With DLPNO-CCSD(T)/CBS//B3LYP-D4 plus ωB97M-V/SMD solvation with no outer waters, we obtain for the aqueous equilibrium [NbO(O2)2(H2O)2]⁻ + H2O2 ⇌ [Nb(O2)3(H2O)]⁻ + 2 H2O (ligand, in any protonation state: peroxide) (remark: not checked against measurements, and ωB97M-V/SMD's mean absolute error on binding constants is 8.1 log units) a log_10 K (25 °C) of 5.3.

Calculations on the aqueous equilibrium [Ti(OH)4(H2O)2] + C5H2F6O2 ⇌ [Ti(C5HF6O2)(OH)3(H2O)] + 2 H2O (ligand, in any protonation state: hexafluoroacetylacetonate) with LC-ωPBE-D3(BJ)/SMD//B3LYP-D4 with no outer waters (remark: not checked against measurements, and ωB97M-V/SMD's mean absolute error on binding constants is 8.1 log units) yield a log_10 K (25 °C) of 11.6.

With ωB97M-V/C-PCM//B3LYP-D4 with no outer waters and a literature proton hydration energy, we obtain for the formation of [TaCl₂(OH)₃(H₂O)] and H₂O from [TaCl(OH)₄(H₂O)], Cl⁻ and H⁺ in aqueous solution (remark: not checked against measurements, and ωB97M-V/SMD's mean absolute error on binding constants is 8.1 log units) a log_10 K (25 °C) of -1.4.

Calculations on RuO₂F₂(H₂O) + HF = RuOF₃(OH)(H₂O) (aqueous) with r2SCAN-D4/SMD//B3LYP-D4 with no outer waters (remark: not checked against measurements, and ωB97M-V/SMD's mean absolute error on binding constants is 8.1 log units) yield a log_10 K (25 °C) of -5.7.

Calculations on the aqueous equilibrium [MoO3(OH)]⁻ + C2H5NO2 ⇌ [MoO3(C2H4NO2)(H2O)]⁻ (ligand, in any protonation state: glycinate) with ωB97M-V/C-PCM//B3LYP-D4 with no outer waters (remark: not checked against measurements, and ωB97M-V/SMD's mean absolute error on binding constants is 8.1 log units) yield a log_10 K (25 °C) of 0.7.

Calculations on the aqueous equilibrium [TaO(OH)3(H2O)2] + C3H4O4 ⇌ [Ta(C3H2O4)(OH)3(H2O)] + 2 H2O (ligand, in any protonation state: malonate) with ωB97M-V/SMD//B3LYP-D4 with 12 explicit outer waters plus a DLPNO-CCSD(T) correction found without them (remark: not checked against measurements, and ωB97M-V/SMD's mean absolute error on binding constants is 1.8 log units) yield a log_10 K (25 °C) of 1.4.

With r2SCAN-D4/SMD//B3LYP-D4 with no outer waters, we obtain for the aqueous equilibrium [TiO(OH)4]²⁻ + HF ⇌ [TiOF(OH)3]²⁻ + H2O (remark: not checked against measurements, and ωB97M-V/SMD's mean absolute error on binding constants is 8.1 log units) a log_10 K (25 °C) of 13.5.

Calculations on the ligand-exchange equilibrium [HfF₂(OH)₂(H₂O)₂] + HF ⇌ [HfF₃(OH)(H₂O)₂] + H₂O in water with DLPNO-CCSD(T)/CBS//B3LYP-D4 plus ωB97M-V/SMD solvation with no outer waters (remark: not checked against measurements, and ωB97M-V/SMD's mean absolute error on binding constants is 8.1 log units) yield a log_10 K (25 °C) of 10.2.